First-principles data

VFe2Pd5 in Pbam was studied in DFT (r2SCAN), where its V_zz at the V nucleus equals 0.86 ×10²¹ V/m², its V-site field-gradient asymmetry parameter equals 0.01, its V NQCC (absolute value) equals 1.09 MHz, its highest V NQR frequency equals 0.233 MHz, its V_zz at the Fe nucleus equals 1.53 ×10²¹ V/m² and its Fe-site field-gradient asymmetry parameter equals 0.45. CaCo6Ge6 in Immm was studied in DFT (r2SCAN), where its Bader volume averaged over Ca sites equals 11.4 Å3, its Bader volume averaged over Co sites equals 11.8 Å3 and its Bader volume averaged over Ge sites equals 15.5 Å3.